compound; symmetry; system; method; remark; result
Rh2Al3(10-10); P-3m1; film 10.8 angstroms in thickness; vdW-DF3-opt1; doubtful; mean density of states in a window of roughly ±0.2 eV centred on EF 0.474 states/eV per atom
Sc2SiS; -; (11-20) surface slab, thickness ≈ 7 Å, indexed as {110} in the underlying cubic cell, Ga substituted for the outermost Sc; mTASK; -; mean density of states in a window of roughly ±0.2 eV centred on EF 0.249 states/eV per atom
TiPd4(110); I4/m; film 13.1 angstroms in thickness; vdW-DF-cx; -; mean density of states in a window of roughly ±0.2 eV centred on EF 0.896 states/eV per atom
Sn2Te2Se; R-3m; -; HSE06; -; mean density of states in a window of roughly ±0.2 eV centred on EF 0.369 states/eV per atom
BaLaAu4(100); I-4m2; film 8.4 angstroms in thickness; r2SCAN+SOC; -; mean density of states in a window of roughly ±0.2 eV centred on EF 0.504 states/eV per atom
YRh4Ga2Al; R-3m; -; r²SCAN; -; mean density of states in a window of roughly ±0.2 eV centred on EF 0.235 states/eV per atom
PuPt(001); Cmcm; film 4.2 angstroms in thickness; PBEsol; -; "mean density of states in a window of roughly ±0.2 eV centred on EF 4.886 states/eV per atom; spin polarization near EF 90.61 %"
HfTi2Sb; Cmcm; (001) surface, 7.8 Å film; MS1; -; mean density of states in a window of roughly ±0.2 eV centred on EF 1.225 states/eV per atom